Simulation summary

crystal & space group & case & theory & result \\
\hline
HfZrO4 & Pmmn & (010) surface, 5.3 Å film & LDA & electron affinity (EA) 2.44 eV \\
AgInSn(010) slab & Cm, monoclinic & 8.5 Å film & GGA-PBE & average nearest-neighbor distance 2.891 Å; separation of the film's two opposite outermost atomic planes 6.429 Å; minimum atomic pair distance r_min 2.794 Å \\